DFT results

compound, case, functional, remark, result
gaseous SnCl3(NSi2H6)⁺, "doublet, cation of: trichloro(disilylamido)tin", ωB97X-D3(BJ), the ion is at best metastable, zero-point vibrational energy (ZPVE) 1.629 eV
adsorbate-free Si(001)-(2×1) strained biaxially by −3.0% in the surface plane, "reaction Si2H6(g) → Si2H5* + H* (dissociative adsorption) at the two atoms of one dimer (bare Si and bare Si), surface supercell of 2.22 nm²", transition-state theory on rev-vdW-DF2//r²SCAN+rVV10, r2SCAN+rVV10 missed its lab check on barriers, "common logarithm of the barrier-crossing frequency per free site, in s⁻¹, from the gas at 1 Torr and 400 °C 3.0; common logarithm of the barrier-crossing frequency per free site, in s⁻¹, from the gas at 1 Torr and 600 °C 2.5; common logarithm of the barrier-crossing frequency per free site, in s⁻¹, from the gas at 1 Torr and 800 °C 2.3; common logarithm of the barrier-crossing frequency per free site, in s⁻¹, from the gas at 1 Torr and 1000 °C 2.2; log10(k/s⁻¹) from the adsorbed state at 400 °C 9.5; log10(k/s⁻¹) from the adsorbed state at 600 °C 9.9"
"TiN(100) (bare) vs. a-Si3N4 (NH2: 4.3 nm⁻², NH: 4.3 nm⁻²)", "initial uptake of (1-ethyl-1,4-cyclohexadiene)(ethylbenzene)ruthenium after the inhibitor ethanol (100 Pa; a layer with a one-molecule gap in each cell wherever it stays), precursor pressure of 10 Pa", transition-state theory on rev-vdW-DF2//r²SCAN+rVV10 (no better than guessing on published processes), "this method missed its lab check on sticking probabilities; first steps on ideal surfaces, not a film's selectivity; one patch of a glass that a learned potential made; the limits are for a further step that takes 1 s or no time; the slab has a lower form; this approach missed its lab check on selectivity; uptake on Si3N4 is rough; uptake on TiN(100) may be too low", "log₁₀ of uptake rate on TiN(100) over Si3N4 (lower limit, 150 °C) -33.0; log₁₀ of uptake rate on TiN(100) over Si3N4 (lower limit, 250 °C) -26.5; log₁₀ of uptake rate on TiN(100) over Si3N4 (lower limit, 350 °C) -22.0; upper end of the estimated range of log10 of the TiN(100)-to-Si3N4 uptake rate ratio at 150 °C -26.9; upper end of the estimated range of log10 of the TiN(100)-to-Si3N4 uptake rate ratio at 250 °C -22.2; upper end of the estimated range of log10 of the TiN(100)-to-Si3N4 uptake rate ratio at 350 °C -19.0"
"antipolar Hf0.5Zr0.5O2 (orthorhombic, Pbca, No. 61) with cation-site occupancies of 3.12% Al and 3.12% Ga and a compensating O-site vacancy fraction of 1.56%", "fully relaxed Hf15Zr15AlGaO63 supercell, one special quasi-random structure", DFT-r2SCAN, not checked against measurements, E − E_Pca2_1 0.1 meV per formula unit